formula & case & theory & remark & result \\
\hline
Cu-doped Σ11(332)[1-10] symmetric tilt grain boundary in bcc Mo & substituting for Mo, 1.07 solute atoms per nm² & LAK + Landauer transport & the same calculation in r2SCAN missed its lab check on pure metals' clean boundaries; may not be converged & additional specific resistance due to the solute -0.090 fΩ m²; AR 0.867 fΩ m²; 1 − T̄ (T̄ = mean electron transmission probability) 50.1 %; G/A (Landauer) 0.5776 ×10¹⁵ S/m² \\
Cl at the (11-21)[1-100] symmetric tilt grain boundary in hcp Ru & substituting for Ru, 4.77 solute atoms per nm² & r²SCAN + Landauer transport & this method missed its lab check on pure metals' clean boundaries; the solute changed the boundary's structure & additional specific resistance due to the solute 0.236 fΩ m²; AR 0.632 fΩ m²; 1 − T̄ (T̄ = mean electron transmission probability) 49.8 %; G/A (Landauer) 0.7883 ×10¹⁵ S/m² \\
asymmetric 104° (2 -3 5)/(-1 0 -1) GB in MnP-type NiSi with interstitial C & site ranked 2 of 147 from the most stable by a learned potential, 0.79 solute atoms per nm² & PBEsol + Landauer transport & the same calculation in r2SCAN missed its lab check on pure metals' clean boundaries; may depend on the cell's size; may not be converged & additional specific resistance due to the solute 0.5 fΩ m²; AR 2.35 fΩ m²; mean reflection coefficient for electrons arriving from the (2 -3 5) grain 57.2 %; mean reflection coefficient for electrons arriving from the (-1 0 -1) grain 60.5 %; G/A (Landauer) 0.2499 ×10¹⁵ S/m² \\
sulfur interstitial at the Σ75 asymmetric grain boundary (3 -4 0)/(2 -11 10) in face-centered cubic copper, misorientation angle 52.2° & site ranked 9 of 62 from the most stable by a learned potential, 1.04 solute atoms per nm² & r²SCAN + Landauer transport & this method missed its lab check on pure metals' clean boundaries; the solute changed the boundary's structure & additional specific resistance due to the solute 0.147 fΩ m²; AR 0.343 fΩ m²; 1 − T̄ (T̄ = mean electron transmission probability) 28.6 %; G/A (Landauer) 0.8337 ×10¹⁵ S/m² \\
CsCl-type RuAl Σ3 (112)[1-10] symmetric tilt boundary with Co replacing Al & 2.29 solute atoms per nm² & PBEsol + Landauer transport & the same calculation in r2SCAN missed its lab check on pure metals' clean boundaries; what a magnetic solute adds depends strongly on the functional; the functionals differ on the solute's moment; may not be converged & additional specific resistance due to the solute 0.433 fΩ m²; AR 1.05 fΩ m²; 1 − T̄ (T̄ = mean electron transmission probability) 59.1 %; G/A (Landauer) 0.5598 ×10¹⁵ S/m² \\
Ti on the Al site at the (112)[1-10] symmetric tilt grain boundary of θ-CuAl2 & 1.21 solute atoms per nm² & LAK + Landauer transport & the same calculation in r2SCAN missed its lab check on pure metals' clean boundaries; may include another fault beside the boundary; a lower structure may exist; may not be converged & additional specific resistance due to the solute 0.237 fΩ m²; AR 0.849 fΩ m²; 1 − T̄ (T̄ = mean electron transmission probability) 45.3 %; G/A (Landauer) 0.5332 ×10¹⁵ S/m² \\
C at the Σ9 (221)[1-10] symmetric tilt grain boundary in fcc Ir & interstitial, 4.51 solute atoms per nm² & PBEsol + spin-orbit coupling + Landauer transport & the same calculation in r2SCAN missed its lab check on pure metals' clean boundaries; may not be converged & additional specific resistance due to the solute 0.106 fΩ m²; AR 0.778 fΩ m²; 1 − T̄ (T̄ = mean electron transmission probability) 59.3 %; G/A (Landauer) 0.7625 ×10¹⁵ S/m² \\
H at the Σ9 (221)[1-10] symmetric tilt grain boundary in fcc Rh & interstitial, 2.31 solute atoms per nm² & PBEsol + Landauer transport & the same calculation in r2SCAN missed its lab check on pure metals' clean boundaries; may not be converged & additional specific resistance due to the solute 0.004 fΩ m²; AR 0.411 fΩ m²; 1 − T̄ (T̄ = mean electron transmission probability) 48.0 %; G/A (Landauer) 1.167 ×10¹⁵ S/m² \\